[HSE06] SnSi7C2Ge6 (#44), neutral antisite Sn on the Si sublattice (next to 2 C and 2 Ge), 32-atom cell, from the pure elements (remark: doubtful: it includes the strain energy of another functional's geometry): E_form = -0.67 eV
[LDA] Zr3Ge2 (#127), neutral Zr monovacancy (6-fold site), 30-atom cell, Zr-rich (remark: doubtful: it includes the strain energy of another functional's geometry): E_form = 3.95 eV